According to rVV10, Ba$_3$BiAs$_4$ (Immm) (+1.5% uniaxial strain along [001]) (remark: doubtful) has a near-Fermi-level density of states (DOS, window half-width ≈ 0.2 eV) of 0.402 states/eV per atom.
According to PBEsol, Pb$_2$Si$_5$C (P3m1) has a near-Fermi-level density of states (DOS, window half-width ≈ 0.2 eV) of 0.331 states/eV per atom.
At the r2SCAN level, TiNi$_5$ (Cmmm) (+1.5% biaxial strain in the (001) plane, other dimensions held) shows a near-Fermi-level density of states (DOS, window half-width ≈ 0.2 eV) of 1.079 states/eV per atom, a strain energy E$_s$ of 7.086 meV atom⁻¹ and an average in-plane normal stress (+ tensile, − compressive) of 6.506 GPa.
According to PBEsol, Mn$_3$AlB$_4$ (Pmmm) has a near-Fermi-level density of states (DOS, window half-width ≈ 0.2 eV) of 0.441 states/eV per atom, a spin polarization around the Fermi energy of 17.65 %, a maximum spin magnetic moment on a single atom of 1.620 μB, a magnetocrystalline anisotropy per atom (positive favours an easy axis over an easy plane) of 0.018 meV atom⁻¹, a magnetocrystalline anisotropy constant K (K > 0 for an easy axis) of 0.353 MJ/m³ and an orbital moment m$_{orb}$ of the most strongly magnetic element of -0.005 μB.
At the rev-vdW-DF2 level, WTi$_2$Se$_6$ (P$\bar{6}$m2) shows a near-Fermi-level density of states (DOS, window half-width ≈ 0.2 eV) of 0.282 states/eV per atom.
According to LDA, α-elemental iron (+3% biaxial strain in the (110) plane, other dimensions held) has a near-Fermi-level density of states (DOS, window half-width ≈ 0.2 eV) of 0.992 states/eV per atom, a mean Fermi velocity ⟨v$_F$⟩ of 4.031 10⁵ m/s, a spin polarization around the Fermi energy of 42.70 %, a maximum spin magnetic moment on a single atom of 2.100 μB, a magnetocrystalline anisotropy per atom (positive favours an easy axis over an easy plane) of -0.017 meV atom⁻¹ and a magnetocrystalline anisotropy constant K (K > 0 for an easy axis) of -0.249 MJ/m³. In the lab, unstrained Fe (Im-3m) shows a magnetic anisotropy constant of 0.047 MJ/m³ (Brillouin light scattering). In the lab, unstrained Fe (bcc, Im-3m) shows an ordered moment of 2.22 μB (for Fe, polarised neutron diffraction).
According to PBEsol, YAgSn (P6$_3$mc) (+3.6% biaxial strain in the (0001) plane, other dimensions held) has a near-Fermi-level density of states (DOS, window half-width ≈ 0.2 eV) of 0.187 states/eV per atom, a strain energy E$_s$ of 37.37 meV atom⁻¹ and an average in-plane normal stress (+ tensile, − compressive) of 6.630 GPa.
At the r2SCAN level, MAX-phase niobium gallium carbide shows a near-Fermi-level density of states (DOS, window half-width ≈ 0.2 eV) of 0.420 states/eV per atom.
According to MS-B86bl, FePd$_3$Ni$_4$ (Immm) has a near-Fermi-level density of states (DOS, window half-width ≈ 0.2 eV) of 0.936 states/eV per atom, a spin polarization around the Fermi energy of -76.58 % and a maximum spin magnetic moment on a single atom of 3.322 μB.
According to LDA, VWMoMn (P42/mmc) has a near-Fermi-level density of states (DOS, window half-width ≈ 0.2 eV) of 0.494 states/eV per atom.
According to MVS, Ca2PbBiO6 (R3) has a near-Fermi-level density of states (DOS, window half-width ≈ 0.2 eV) of 0.188 states/eV per atom.
At the OFR2 level, Sr$_2$ZrTaO$_6$ (Fm$\bar{3}$m) (-0.5% uniaxial strain along [110]) shows a near-Fermi-level density of states (DOS, window half-width ≈ 0.2 eV) of 0.197 states/eV per atom.
According to PBEsol, CaCu$_2$Al (P6$_3$/mmc) has a near-Fermi-level density of states (DOS, window half-width ≈ 0.2 eV) of 0.441 states/eV per atom.
According to r2SCAN, PbSiGe2 (Amm2) (+1.6% uniaxial strain along [100]) has a near-Fermi-level density of states (DOS, window half-width ≈ 0.2 eV) of 0.054 states/eV per atom, a strain energy E$_s$ of 1.813 meV atom⁻¹ and an applied uniaxial stress (σ > 0 for tension) of 1.403 GPa.
At the optB86b-vdW level, FeCoB$_2$ (Amm2) (+3% biaxial strain in the (100) plane) shows a near-Fermi-level density of states (DOS, window half-width ≈ 0.2 eV) of 0.643 states/eV per atom, a mean Fermi velocity ⟨v$_F$⟩ of 2.130 10⁵ m/s, a spin polarization around the Fermi energy of -28.71 % and a maximum spin magnetic moment on a single atom of 1.029 μB.
According to LDA, SrCaIr$_2$Al$_6$ (Amm2) has a near-Fermi-level density of states (DOS, window half-width ≈ 0.2 eV) of 0.523 states/eV per atom.